{"formula": "diamond cubic Si", "sg": "Fd-3m", "case": "Sn on Si's site next to interstitial Fe, charge +1, spin 3/2, about C2v symmetry, nucleus: Sn with 4 Si at 2.53 to 2.61 Å and 1 Fe at 2.76 Å, part of the defect, 2.76 Å from the atom with the most spin", "xc": "DD-PBE0 on HSE06 geometries", "net spin within the atom's Voronoi cell [electrons]": 0.061}
{"formula": "monoclinic HfO2", "sg": "P21/c", "case": "interstitial Hf, charge +1, spin 1/2, about C1 symmetry, nucleus: Hf with 7 O at 2.04 to 2.25 Å, 5.26 Å from the atom with the most spin", "xc": "r2SCAN on HSE06 geometries", "net spin within the atom's Voronoi cell [electrons]": 0.007}